DFT results

With rev-vdW-DF2, we obtain for subsurface interstitial B under the Ni-terminated δ-Ni2Si(100) surface (axes b < a < c, 1.9 B atoms/nm², most stable site up to 2.15 Å deep) a signed vertical distance of B above the clean slab's top atoms of -1.71 angstrom, a distance between B and the closest Ni atom of 2.08 angstrom, a distance between B and the closest Si atom of 2.18 angstrom and a Bader charge of the boron atom of -0.25 e.

With r²SCAN, we obtain for an In atom (bonded to 4 O at 2.03 to 2.12 Å) in In-Zn-O in the amorphous phase (In:Zn at. ratio 5:1) (defect-free, quenched sample 7) (remark: such values missed their lab check, which had only other elements; a learned potential made the glass) a ¹¹⁵In nuclear quadrupole coupling constant (C_Q) of 307 MHz and an asymmetry η$_Q$ of the quadrupole coupling tensor of 0.41.

Calculations on the reaction CH3CH2CH3* → CH3CH2CH2* + H* on Al-terminated NiAl(100) with r2SCAN+rVV10//rev-vdW-DF2 (remark: not checked against measurements) yield an energy change of the surface reaction, each species adsorbed on its own of -0.68 eV.

Calculations on a surface O atom (bonded to 2 Zr, and to Si of the adsorbate; level with the adsorbate-free surface's top heavy atom) beside intact adsorbed SiCl4 on clean (-111) face of ZrO$_2$ in the monoclinic phase (coverage 0.75 per nm²) with r2SCAN ΔSCF on r2SCAN+rVV10 geometries (remark: its lab check passed, but had no case like this; at best metastable, as a reacted form is lower) yield an O 1s core-level binding energy (CLBE, from the surface's pre-adsorption vacuum level, aligned to one measured peak) of 535.58 eV, an O 1s BE shift from the substrate signal of 0.43 eV, an initial-state contribution to the O 1s core-level shift relative to the substrate peak of -0.18 eV and an O 1s final-state shift vs. the substrate line of 0.61 eV.

Calculations on the etch step *HfF5 + *O + HF(g) + H2O(g) → *HfF5-F + *O-H + H2O(g) (HF splitting its H-F bond over HfF5 and O, with H2O as the proton's relay) on amorphous HfO$_2$ film surface carrying 6.7 fluorine atoms per nm² (at a site where one Hf atom starts bonded to F at 1.89, F at 2.06, F at 2.09, F at 2.15, F at 2.16, O at 1.96 Å, 1.19 nm² cell) with ωB97M-V//r2SCAN+rVV10 (remark: not checked against measurements; an adsorbed atom ends beneath the surface; one patch of a glass that a learned potential made; one site of one small amorphous model; the surface is metastable, as it has a lower form) yield a reaction energy ΔE = E(separated products) − E(separated reactants), best site found of -0.88 eV.

With optB86b-vdW on r2SCAN geometries, we obtain for Ti migration by the vacancy mechanism in Ta2AlC (space group P63/mmc) (starting from Ti on Al's site and a vacancy of Al, whose lowest pair has Ti moved to Ta's site) (remark: the same calculation in r2SCAN missed its lab check; diffusion in real samples may be far faster) an equilibrium-vacancy diffusion activation energy with μ_Al set to bulk Al of 4.08 eV.

With r²SCAN, we obtain for $\mathrm{P_{Ge}}$–$\mathrm{O_{i}}$ in zinc-blende SiGe (an ordered alloy, charge +1, Cs symmetry) an O-Si bond distance at the defect in the 64-site cell with one k-point of 1.599 angstrom, a ⟨d(P–Si)⟩ (defect P, 4 neighbors, 64-site cell, 1 k-point) of 2.339 angstrom and a total spin moment m$_{spin}$ of 0 Bohr magnetons.

With r²SCAN, we obtain for V_O–F complex near the a-HfO$_2$/a-SiO$_2$ interface (5.5 Å into the amorphous HfO2 from interface 1) (remark: one site in one model; a lower structure may be missing; not checked against measurements) a binding energy with respect to atomic F (positive = exothermic binding) at E$_F$ = E$_V$ of amorphous HfO$_2$ of 4.15 eV and an E$_{bind}$ of F (isolated-atom reference, positive = stable against loss of the atom), E$_F$ at mid-gap of amorphous HfO$_2$ of 6.37 eV.

Calculations on the aqueous cleavage of the Si-Ge bond of SiH-Ge at a corner of a ten-atom cage cut from silicon and capped with H, as on a (111) face, with Si elsewhere (a cluster model of SiGe) by HF (3 further explicit waters, etchant at 1 mol/L, associative path) with ωB97M-V/SMD//B3LYP-D4 (remark: this method missed its lab check; the change with temperature is unreliable; rough, as its top isn't a saddle; ωB97M-V's barriers for Ge and SiGe are far above those from measured etch rates) yield an effective activation Gibbs energy at 80 °C (maximum rise above the lowest preceding minimum, reactants included) of 121.9 kJ mol⁻¹ and a log10 of the reaction rate per bond in 1/s from the Eyring equation at 80 °C with 1 M etchant of -5.2.

Calculations on a 6-atom Nb cluster on θ-TaN(0001), with a full layer of NH in the places of the next N (unreacted with the surface) with GGA-PBEsol (remark: the same calculation in r2SCAN+rVV10 missed its lab check; a larger cell may hold a lower, longer shape; rests on an intact structure that is metastable against reacting with the surface; an idealized termination) yield a heaped or upright form energy, taken relative to the flat-lying form of -8.25 eV.

With rev-vdW-DF2, we obtain for the reaction Mo(N(CH3)2)4* → Mo(CH3NCH2)(N(CH3)2)3* + H* on Si-terminated tetragonal MoSi2(112) precovered with 6.1 Cl per nm² (1.65 nm² cell) (remark: this method missed its lab check on clean surfaces' barriers; the surface itself rearranges; the layer rearranges into a higher form than its reference, and a lower one may exist; the search may have missed a lower arrangement of the layer; may include a further rebuilding of the surface; it binds differently on the clean surface) a ΔE$_a$,app (covered − clean), with gas-phase reference states of 1.28 eV.

With PBEsol (partly with r2SCAN force constants) + T-matrix and Boltzmann transport, we obtain for interstitial Fe in wurtzite ZnO (space group P63mc) (charge +3, 5 unpaired electrons, no free-carrier scattering, 1e20 defects/cm³) (remark: the same calculation in r2SCAN missed its lab check on dopants that give free carriers; the defect's scattering is probably a little low; leaves out scattering by the defect's spin or reorientation) an avg. phonon-defect relaxation rate 1/τ$_{def}$ (f = 1.5 THz) of 30 ns⁻¹, an avg. phonon-defect relaxation rate 1/τ$_{def}$ (f = 2 THz) of 140 ns⁻¹, an avg. phonon-defect relaxation rate 1/τ$_{def}$ (f = 3 THz) of 120 ns⁻¹ and an avg. phonon-defect relaxation rate 1/τ$_{def}$ (f = 4 THz) of 130 ns⁻¹.

With r2SCAN on HSE06 geometries, we obtain for interstitial Ta in α-Al2O3 (space group R-3c) (charge 0, spin 1/2, about C1 symmetry, nucleus: O with 3 Al at 1.83 to 1.93 Å and 1 Ta at 2.16 Å, 2.16 Å from the atom with the most spin) a nuclear quadrupole coupling constant of ¹⁷O of -1.76 MHz and a spin density integrated over the atom's Voronoi cell of 0.051 electrons.

Calculations on $\mathrm{Be_{Ga}}$–$\mathrm{Ca_{Ga}}$ in GaN (charge -1, spin 1/2, about C1 symmetry, nucleus: Ga with 4 N at 1.91 to 1.98 Å, 1.98 Å from the atom with the most spin) with PBEsol on HSE06 geometries yield a ⁶⁹Ga quadrupole coupling constant of 11.4 MHz and a spin density integrated over the atom's Voronoi cell of -0.001 electrons.

Calculations on the gas-phase proton-transfer reaction TiF$_4$ + HBr → TiBrF$_3$ + HF with ωB97X-D3(BJ) yield an internuclear separation of the reacting Ti–F bond in the first reactant of 1.74 angstrom, a Mayer bond order of the reacting Ti-F bond in the first reactant of 0.98, a Hirshfeld atomic charge on titanium in reactant 1 of 0.84 e, a H–Br bond length (reacting bond, second reactant) of 1.42 angstrom and a Mayer bond order of the reacting H-Br bond in the second reactant of 0.99.

Calculations on the gas-phase silylation SiH2I2 + SiHCl3 → SiHI2SiCl3 + H2 with ωB97X-D3(BJ) yield a S(TS) − S(separated reactants) at 298 K and 1 bar on the singlet spin surface of -159.2 J/(mol K) and a ZPE(TS) − ΣZPE(isolated reactants) for the singlet path of -5.6 kJ mol⁻¹.

Calculations on the reactant complex of the gas-phase ligand exchange IrF6 + Al(N(CH3)2)3 → Ir(N(CH3)2)F5 + Al(N(CH3)2)2F (quartet) with r2SCAN-D4//ωB97X-D3(BJ) (remark: not checked against measurements; spin-contaminated; strong spin-orbit coupling is left out) yield an enthalpy minus the summed enthalpies of the isolated reactants, all at 298 K of -325.9 kJ mol⁻¹.

Calculations on an interfacial Si dangling bond (O₂Si back-bonds) at the Si(111)/SiO$_2$ interface (1.4 Å into the amorphous SiO2 from interface 1, total charge 0, reaction: Si-H → bare Si + H in a nearby bond) with HSE (remark: one path at one site in one model; this method missed its lab check) yield an activation barrier in the forward direction of 3.44 eV.

With DD-r2SCAN, we obtain for Si-site vanadium in sinoite (Si$_2$N$_2$O) (in its lowest form at each charge) (remark: the supercell may bias an open shell's anisotropy; not checked against measurements) a sensitivity of the defect formation energy to biaxial tensile strain in the (001) plane, charge state -1, electron chemical potential at the VBM of -218 meV/% and a first derivative of the defect formation energy with respect to tensile strain, [100] uniaxial stress, q = -1, Fermi level pinned at the top of the valence band of -123 meV/%.

With ωB97X-D3(BJ), we obtain for gaseous YPhCl2⁻ (doublet, rearranged, anion of: dichloro(phenyl)yttrium) a ZPVE of 2.486 eV.

With harmonic transition-state theory on r2SCAN+rVV10//rev-vdW-DF2, we obtain for SiH$_3$CH$_3$* splitting into CH$_3$* and SiH$_3$* on the (112) facet of tetragonal WSi$_2$, Si-terminated, with 14.5 Si per nm² preadsorbed (1.24 nm² cell) (remark: the same calculation in rev-vdW-DF2 missed its lab check on clean surfaces' barriers; the surface itself rearranges; the layer rearranges into a lower form than its reference; the search may have missed a lower arrangement of the layer) a reactive sticking coefficient at 300 °C (log10) of -14.3.

With r²SCAN, we obtain for $\mathrm{W_{Hf}}$–$\mathrm{H_{i}}$ in HfZrO$_4$ (space group Pc) (polar orthorhombic phase, Hf and Zr in alternate (001) planes, charge -1, C1 symmetry, atom: the defect's H, with 1 W, 2 O and 1 Zr as neighbours) an ω$_E$ (stiffest axis, all other atoms clamped) of 1903 cm^-1, an Einstein wavenumber along the intermediate principal axis (all other atoms fixed) of 1470 cm^-1 and a single-atom vibrational frequency in the softest direction with all other atoms frozen of 900 cm^-1.

With r2SCAN ΔSCF, we obtain for Al on B's site next to O on N's site in h-BN (space group P63/mmc) (at the measured lattice, charge -1, atom: O with 2 B at 1.43 Å and 1 Al at 1.91 Å, part of the defect) (remark: such values missed their lab check) a ΔE$_B$(O 1s) relative to O_N (q = +1) of -3.63 eV, an initial-state O 1s binding-energy shift with respect to the O_N defect with charge +1 of -3.55 eV and a final-state component of the O 1s CLS (vs. O_N with q = +1) of -0.08 eV.

Calculations on V_O–Cl complex near the a-La$_2$O$_3$/a-SiO$_2$ interface (0.5 Å into the amorphous La2O3 from interface 1) with r²SCAN (remark: one site in one model; not checked against measurements) yield an E$_{bind}$ of Cl (isolated-atom reference, positive = stable against loss of the atom), same charge +1 with and without the atom of 4.05 eV and an E$_{bind}$ of Cl (isolated-atom reference, positive = stable against loss of the atom), E$_F$ at mid-gap of amorphous La$_2$O$_3$ of 3.77 eV.